Calculated properties

- orthorhombic Hf2BN (Cmcm): r2SCAN, intrinsic part, bands filled at 300 K r2SCAN spin Hall conductivity with spin polarization parallel to the spin current 162 ħ/e S/cm, spin-Hall conductivity (SHC) at the r²SCAN level -319 ħ/e S/cm
- orthorhombic Cu2GeSe2S (Imm2): r2SCAN, intrinsic part, bands filled at 300 K r2SCAN spin Hall conductivity with spin polarization parallel to the spin current 56 ħ/e S/cm, spin-Hall conductivity (SHC) at the r²SCAN level 31 ħ/e S/cm
- GaPbBi (I4mm): r2SCAN, intrinsic part, bands filled at 300 K r2SCAN spin Hall conductivity with spin polarization parallel to the spin current 225 ħ/e S/cm, spin-Hall conductivity (SHC) at the r²SCAN level 791 ħ/e S/cm
- orthorhombic Pt8Ca2Si (Amm2): r2SCAN, intrinsic part, bands filled at 300 K r2SCAN spin Hall conductivity with spin polarization parallel to the spin current 157 ħ/e S/cm, spin-Hall conductivity (SHC) at the r²SCAN level 473 ħ/e S/cm
- orthorhombic BiNiHf (Pmma): r2SCAN, intrinsic part, bands filled at 300 K r2SCAN spin Hall conductivity with spin polarization parallel to the spin current 119 ħ/e S/cm, spin-Hall conductivity (SHC) at the r²SCAN level -1 ħ/e S/cm
- monoclinic Au2MgLi3 (C2/m): r2SCAN, intrinsic part, bands filled at 300 K r2SCAN spin Hall conductivity with spin polarization parallel to the spin current 133 ħ/e S/cm, spin-Hall conductivity (SHC) at the r²SCAN level 46 ħ/e S/cm
- BiTeS3 (P21/m): r2SCAN, intrinsic part, bands filled at 300 K r2SCAN spin Hall conductivity with spin polarization parallel to the spin current 165 ħ/e S/cm, spin-Hall conductivity (SHC) at the r²SCAN level 11 ħ/e S/cm
- IrTe2 (P-3m1): r2SCAN, intrinsic part, bands filled at 300 K r2SCAN spin Hall conductivity with spin polarization parallel to the spin current 71 ħ/e S/cm, spin-Hall conductivity (SHC) at the r²SCAN level -15 ħ/e S/cm
- monoclinic Zr2Hf2C3O (C2/m): r2SCAN, intrinsic part, bands filled at 300 K r2SCAN spin Hall conductivity with spin polarization parallel to the spin current 93 ħ/e S/cm, spin-Hall conductivity (SHC) at the r²SCAN level -84 ħ/e S/cm
- trigonal PtTe2 (P-3m1): r2SCAN, intrinsic part, bands filled at 300 K r2SCAN spin Hall conductivity with spin polarization parallel to the spin current 43 ħ/e S/cm, spin-Hall conductivity (SHC) at the r²SCAN level 0 ħ/e S/cm
- BaSn3 (P63/mmc): r2SCAN, intrinsic part, bands filled at 300 K r2SCAN spin Hall conductivity with spin polarization parallel to the spin current 200 ħ/e S/cm, spin-Hall conductivity (SHC) at the r²SCAN level 12 ħ/e S/cm
- monoclinic Zn2Au5Ag5 (C2/m): r2SCAN, intrinsic part, bands filled at 300 K r2SCAN spin Hall conductivity with spin polarization parallel to the spin current 145 ħ/e S/cm, spin-Hall conductivity (SHC) at the r²SCAN level 300 ħ/e S/cm